Calculations on CoO2H in R-3m with HSE06 yield an E_form of -1.2 eV per atom.
Calculations on monoclinic Li2CoGeO4 in Pc with r²SCAN yield an E_form of -1.9 eV per atom.
Calculations on hexagonal LiHSe in P61 with GGA-PBE yield an E_form of -0.6 eV per atom.
With GGA-PBE, we obtain for hexagonal ThPtGe in P63mc an E_form of -1.1 eV per atom.
With GGA-PBE, we obtain for perovskite-type Sc3InB an E_form of -0.4 eV per atom.
Calculations on tetragonal Li2CoBe2 in I4/mmm with r²SCAN yield an E_form of 0.0 eV per atom.
Calculations on orthorhombic Tl2PbCdSe4 in I222 with r²SCAN+rVV10 yield an E_form of -0.5 eV per atom.
With r²SCAN, we obtain for CsCr2As2 in I4/mmm an E_form of -0.5 eV per atom.
Calculations on CaCoO2 in Fd-3m with r²SCAN yield an E_form of -2.1 eV per atom.
With r²SCAN+U, we obtain for Li2VTeO6 in P1 an E_form of -2.0 eV per atom.
Calculations on cubic LiHfPtIn in F-43m with rev-vdW-DF2 yield an E_form of -0.7 eV per atom.
With r²SCAN, we obtain for rhombohedral LaYP2 in R-3m an E_form of -1.8 eV per atom.
With r²SCAN+rVV10, we obtain for YMn4Cu2Ge2 in I4/mmm an E_form of -0.3 eV per atom.
With r²SCAN+rVV10, we obtain for tetragonal LiVN2 in I-42d an E_form of -1.0 eV per atom.
Calculations on rhombohedral BaSc(BO3)(CO3) in R3c with GGA-PBE yield an E_form of -2.6 eV per atom.
Calculations on LiFe4ScO8 in R3m with r²SCAN yield an E_form of -2.1 eV per atom.